DFT results

β-Pt2Si; HSE06 + SOC; ni(300 K): 1.7e+21 per cm³; ni(600 K): 1.7e+21 per cm³; ni(900 K): 1.8e+21 per cm³
Y7LaO12 (space group C2/c, No. 15); r²SCAN; Δa/a0 in percent at a ΔV/V0 of 1%: 0.33; axial strain εb (%) at a volume strain of 1%: 0.33; percent c-axis strain at 1% volumetric strain: 0.34
Mg30NiVO32 (space group P4/mmm), at 600 K; r²SCAN+U; κ_lat: 17 W m⁻¹ K⁻¹; lattice thermal conductivity without isotope scattering: 17 W m⁻¹ K⁻¹; κ_lat (grain size 100 nm): 9.6 W m⁻¹ K⁻¹; thermal diffusivity of the lattice: 4.1 mm²/s; constant-volume heat capacity: 4.10 MJ/(m³ K); heat-capacity-weighted phonon–phonon linewidth in per cent of frequency: 2.0
TiSrGeO5 (space group P21/c, No. 14), for T = 600 K; r²SCAN; κL,a: 2.6 W m⁻¹ K⁻¹; lattice thermal conductivity along the b axis: 2.2 W m⁻¹ K⁻¹; LTC along the c-axis: 2.2 W m⁻¹ K⁻¹
ZrPbO3 (space group P4mm, No. 99); r²SCAN; computed electronic band gap Eg in the nonpolar reference state: 2.85 eV
Na2ThF6 (space group P321); r²SCAN; largest ωLO among the polar modes: 475 1/cm
TbPO4 (space group I41/amd, No. 141), for T = 300 K; r²SCAN; κ_lat: 16 W m⁻¹ K⁻¹; lattice thermal conductivity without isotope scattering: 16 W m⁻¹ K⁻¹; κ_lat (grain size 100 nm): 8.7 W m⁻¹ K⁻¹; thermal diffusivity of the lattice: 7.0 mm²/s; constant-volume heat capacity: 2.28 MJ/(m³ K); heat-capacity-weighted phonon–phonon linewidth in per cent of frequency: 1.0
Pd5La (space group P6/mmm, No. 191); r²SCAN; mean force-constant self-term for La: 54 N/m; mean force-constant self-term for Pd: 134 N/m
TaCrF6 (space group Fm-3m, No. 225); r²SCAN+U (remark: has imaginary modes); minimum phonon frequency (negative if imaginary): -98 1/cm
Ga7Te10 (space group R32); HSE06; ni(900 K): 2.9e+16 per cm³
WTe2 (space group P-6m2), at 600 K; r²SCAN+rVV10; cubic-to-harmonic force ratio in percent at classical thermal displacements: 20; four-phonon share of heat-carrying phonon scattering in per cent: 7; tunnelling contribution as a percentage of thermal conductivity: 1
NiO2 (space group P63mc); r²SCAN+U+rVV10; rms vibrational amplitude of nickel along a single axis at T = 0 K: 0.034 Å; rms vibrational amplitude of oxygen along a single axis at T = 0 K: 0.050 Å